Computed values

Formula & Symmetry & Case & Method & Remark & Surface energy [J/m2] \\
\hline
(11$\bar{2}$0) BeZn$_3$Se$_4$ surface & No. 160 & 5.8 Å film & PBEsol & - & 0.44 \\
MnCoPtAl & F-43m & (110) surface, 8.4 Å film & LDA & doubtful: it includes the strain energy of another functional's geometry & 2.49 \\
(110) ordered LiBr$_{0.5}$I$_{0.5}$ surface & No. 122 & 10.7 Å film & SevenNet-l3i5 (machine-learned potential) & - & 0.14 \\
MnFeNi2 & Pmmm & (110) surface, 6.0 Å film & PBEsol & not the ground state & 2.45 \\
RuIr2NiAl4 & P4mm & (110) surface, 4.2 Å film & MACE-MPA-0 (machine-learned potential) & - & 2.07 \\
(11$\bar{2}$0) Co$_4$ZnGa$_3$ surface & No. 166 & 4.0 Å film & MACE-MPA-0 (machine-learned potential) & - & 1.56 \\
(101) TlAlPo$_2$ surface & No. 140 & 10.7 Å film & SCAN+rVV10 & doubtful: it includes the strain energy of another functional's geometry & 0.46 \\
(10$\bar{1}$0) HfRuGa surface & No. 189 & 12.1 Å film & AM05 & doubtful: it includes the strain energy of another functional's geometry & 2.58 \\
(110) HfTiCu surface & No. 107 & 6.4 Å film & AM05 & doubtful: it includes the strain energy of another functional's geometry & 2.32 \\
KCaClBr2 & Cmcm & (100) surface, 8.4 Å film & HISS+SOC & doubtful: it includes the strain energy of another functional's geometry & 0.35 \\
(100) BaMgAg surface & No. 139 & 11.8 Å film & PBEsol & - & 0.59 \\
HfMoGe & Pnma & (001) surface, 12.4 Å film & PET-OMat-S (machine-learned potential) & - & 2.09 \\